Simulation summary

When a RuAl bicrystal (CsCl structure type) with Al atoms replaced by Mn at its Σ9 (221)[1-10] symmetric tilt boundary (solute coverage 3.75 atoms/nm²) is calculated with r²SCAN + Landauer transport (remark: this method missed its lab check on pure metals' clean boundaries; the solute hardly binds there; the solute's site lies off the boundary plane; what a magnetic solute adds depends strongly on the functional; may not be converged), the specific resistance of one spin channel alone (spin up) is 2.45 fΩ m² and the specific resistance of one spin channel alone (spin down) is 2.22 fΩ m².
We ran r²SCAN + Landauer transport on Mn at the Σ5 (001) twist grain boundary in fcc Ir (substituting for Ir, 1.35 solute atoms per nm²) (remark: this method missed its lab check on pure metals' clean boundaries; what a magnetic solute adds depends strongly on the functional; may not be converged) and found that its specific resistance of one spin channel alone (spin up) is 1.31 fΩ m² and its specific resistance of one spin channel alone (spin down) is 1.38 fΩ m².
When (011)-twinned MnP-type NiSi with Ni replaced by Mn at the twin boundary (solute coverage 1.51 atoms/nm²) is calculated with PBEsol + Landauer transport (remark: the same calculation in r2SCAN missed its lab check on pure metals' clean boundaries; what a magnetic solute adds depends strongly on the functional; the functionals differ on the solute's moment; may not be converged), the specific resistance of one spin channel alone (spin up) is 3.95 fΩ m² and the specific resistance of one spin channel alone (spin down) is 3.68 fΩ m².
When titanium at the (001) twist boundary (Σ5) of fcc copper (sitting substitutionally on Cu positions, solute excess counted as 1.56 solute atoms per nm²) is calculated with PBEsol + Landauer transport (remark: the same calculation in r2SCAN missed its lab check on pure metals' clean boundaries; what a magnetic solute adds depends strongly on the functional; the functionals differ on the solute's moment; may not be converged; its magnetic state is unsure), the specific resistance of one spin channel alone (spin up) is 0.835 fΩ m² and the specific resistance of one spin channel alone (spin down) is 0.835 fΩ m².